Calculated properties

Calculations on a random distribution of Mn on the Mo sublattice of Mo (Im-3m) (defect-to-lattice-site ratio 3.0:100, initial spin moments aligned parallel) with DFT (PBEsol) yield a density of 10.4 g/cm³ and a volume change from the perfect crystal with as many sites (uncertain by 0.5 points or more) of -0.7 %.